| formula | space group | system | method | density of states N(E) averaged over approximately EF ± 0.2 eV [states/eV per atom] | electron spin polarization in an energy window around EF [%] | largest atomic spin magnetic moment [Bohr magnetons] |
|---|---|---|---|---|---|---|
| CoNiZn2 | Fm-3m, no. 225 | (110) facet, film 8.0 angstroms in thickness | GGA-PBEsol | 1.015 | -38.03 | 1.077 |